{"compound": "In₂SeS", "system": "ultrathin sheet", "method": "PBE", "calculated bandgap energy [eV]": 1.9}